Calculated properties

Task: estimate the HSE06+BSE result for Ca<sub>2</sub>H<sub>3</sub>Br (space group P-3m1, trigonal) (+1.6% [0001] uniaxial strain, lateral dimensions fixed).
Answer: refractive index n at 589 nm with electron-hole interaction 2.403

In the lab, unstrained CaZrO3 (orthorhombic perovskite, Pnma) shows a refractive index of 2.05 (at 589 nm, least principal value).
Q: What does HSE06+BSE give for CaZrO3 (space group R-3c) (on the lattice of SrZrO3)?
A: The refractive index n at 589 nm with electron-hole interaction is 2.176.

Experiment gives TiO2 (anatase, I41/amd) a refractive index of 2.55 (in air).
Task: estimate the HSE06+BSE result for cubic TiO<sub>2</sub> (space group Fm-3m, cubic).
Answer: refractive index n at 589 nm with electron-hole interaction 3.085

Q: What does HSE06+BSE give for SrCaF4 (space group P4/mmm)?
A: The refractive index n at 589 nm with electron-hole interaction is 1.527.

Q: What does HSE06+BSE give for Sc<sub>2</sub>Ti<sub>2</sub>O<sub>7</sub> (space group Fd-3m, cubic)?
A: The refractive index n at 589 nm with electron-hole interaction is 2.432.

Q: What does HSE06+BSE give for Li<sub>2</sub>MgBr<sub>4</sub> (space group Cmmm, orthorhombic) (+1.6% [010] uniaxial strain)?
A: The refractive index n at 589 nm with electron-hole interaction is 2.024.

Q: What does HSE06+BSE give for YLuAl2O6 (space group P-3m1)?
A: The refractive index n at 589 nm with electron-hole interaction is 1.932.

Q: What does HSE06+BSE give for SrZrO<sub>3</sub> (space group Cmcm, orthorhombic)?
A: The refractive index n at 589 nm with electron-hole interaction is 2.165.

Task: estimate the HSE06+BSE result for LaY<sub>3</sub>Hf<sub>4</sub>O<sub>14</sub> (space group R-3m, rhombohedral) (-1.5% (0001) biaxial strain).
Answer: refractive index n at 589 nm with electron-hole interaction 2.100

Experiment gives unstrained CaSiO3 (wollastonite, triclinic, P-1) a refractive index of 1.63 (at 589 nm, mean index).
Task: estimate the HSE06+BSE result for cubic CaSiO<sub>3</sub> perovskite (space group Pm-3m, cubic) (-4.5% [001] uniaxial strain).
Answer: refractive index n at 589 nm with electron-hole interaction 1.943

Task: estimate the HSE06+BSE result for Si<sub>3</sub>GeC<sub>4</sub> (space group Amm2, orthorhombic) (at 12 GPa).
Answer: refractive index n at 589 nm with electron-hole interaction 2.691

Task: estimate the HSE06+BSE result for Sr2AlTaO6 (space group P4/mmm) (started as P4/mmm (form 1)).
Answer: refractive index n at 589 nm with electron-hole interaction 2.102